| crystal | symmetry | case | method | remark | result |
|---|---|---|---|---|---|
| tetragonal AlB4N5 | I-4 | mercury substituting for aluminum, 1 in 4 | DFT-PBEsol | - | total spin moment per cell 0.999 Bohr magnetons; largest local spin magnetic moment μ_spin 0.163 Bohr magnetons |
| ZrTiI5Br | Cm | - | DFT-r2SCAN | - | calculated energy gap 0.00 eV |
| monoclinic barium titanium selenide (Ba2TiSe4) | P21/m | neutral oxygen interstitial defect, 28-atom cell | DFT-HSE06 | - | calculated largest E_g near the Fermi energy 2.772 eV; calculated E_LUMO − E_HOMO 2.772 eV |
| cubic strontium iron nickel oxide (Sr2FeNiO6) | Fm-3m | neutral iron vacancy defect, 40-atom cell, from the pure elements | r2SCAN+rVV10 | doubtful: it includes the strain energy of another functional's geometry | E_form 8.39 eV |
| Ag2ZnCoTeO6 | C2 | - | MACE-MPA-0 (machine-learned potential) | - | mean atomic volume 14.8 A^3/atom |
| CeIrSb | Pnma | (010) surface, 9.1 Å film | DFT-PBEsol | - | surface formation energy 1.25 J m⁻² |
| orthorhombic Cr-Mo-Fe compound CrMoFe | Cmmm | - | vdW-DF | - | net magnetization 0.65 Bohr magnetons per atom |
| hexagonal Zr4SiC2P (11-20) surface | P-6m2 | 5.0 Å film | DFT-HSE06 | - | calculated energy gap 0.00 eV |
| tetragonal Cs2AsBr5 | I4mm | neutral bromine vacancy defect (site 1 of 2), 32-atom cell, from the pure elements | mBEEF | doubtful: it includes the strain energy of another functional's geometry | E_form 1.56 eV |
| hexagonal nickel copper germanide (Ni6CuGe) | P-6m2 | iron substituting for nickel (site 1 of 2), 1 in 18 | DFT-PBEsol | - | substitution energy 0.00 eV |
| monoclinic MgHgZn6SeSTe6 | Cm | - | DFT-r2SCAN | - | mean atomic volume 27.9 A^3/atom |
| Bi2InO4F | C2/m | (010) surface, 6.8 Å film | vdW-DF-cx | doubtful: it includes the strain energy of another functional's geometry | surface formation energy 1.22 J m⁻² |